Calculated properties

HSE06 on r2SCAN geometries run on a-InGaZnO4 at a low density of 4.75 g/cm³, O atom (bonded to 1 In and 2 Ga at 1.84 to 2.42 Å), defect-free, quenched sample 1 (remark: such values missed their lab check; a learned potential made the glass) finished: NQCC C_Q for ¹⁷O = 5.12 MHz